Calculated properties

1. aqueous [Sn(NO3)2(H2O)2] complex, roughly pentagonal pyramidal, singlet, ligand bound by 4 O; ligand, in any protonation state: nitrate: ωB97M-V/SMD//B3LYP-D4 with no outer waters minimum WBI(Sn–O, ligand) 0.12, largest Sn–O(ligand) Wiberg bond index 0.35, Wiberg bond index between tin and the aqua ligand 0.22